Calculated properties

| Compound | Symmetry | System | observed | Functional | Remark | Formation energy per atom [eV/atom] |
|---|---|---|---|---|---|---|
| Sc₄Sb₂AsP | P3̄m1 | - | - | r²SCAN+SOC | - | -1.4 |
| Ba₄SbBr₅ | C2/m | - | - | DFT (PBEsol) | - | -2.0 |
| Pd₃TeSe₅ | R3 | - | - | r2SCAN meta-GGA | - | -0.3 |
| Au₃RuF₇ | Imm2 | - | - | DFT (PBEsol) | - | -0.9 |
| Sr₃MgO | Pm3̄m | - | - | DFT (PBEsol) | - | -1.1 |
| TiSn2O6 | P-31m | P-31m order with 33% unlike pairs | - | MS0 | doubtful: it includes the strain energy of another functional's geometry | -2.2 |
| Lu₄Pd₅In | P4/mmm | - | - | r2SCAN meta-GGA | - | -0.9 |
| SrEuGa8 | C2/m | - | - | MACE-MPA-0 (machine-learned potential) | - | -0.4 |
| HfZr₂Pt₄Ge₂Si₂ | Immm | - | - | DFT-LDA | doubtful: it includes the strain energy of another functional's geometry | -1.0 |
| Fe₅BiSe₄ | Immm | - | - | r2SCAN meta-GGA | not the ground state | 0.1 |
| U₂Ir₂In | P4/mbm | - | - | DFT-LDA | doubtful: it includes the strain energy of another functional's geometry | -0.3 |
| In₃Al₂P₂Sb₃ | R3m | - | - | r2SCAN meta-GGA | - | -0.3 |
| BaPdS₃ | P6₃/mmc | - | - | PET-OMat-S (machine-learned potential) | - | -0.9 |
| andalusite (Al₂SiO₅) | - | - | formation enthalpy = -2591.9 kJ/mol (andalusite, 298 K, calorimetry) | SevenNet-0+D3(BJ) (machine-learned potential) | - | -3.0 |
| KrF3 | P21/c | - | - | HSE06+D3(BJ) | doubtful: it includes the strain energy of another functional's geometry | 0.1 |
| Ca₂C | Fm3̄m | - | - | PET-MAD-S 1.6 (machine-learned potential) | - | 0.2 |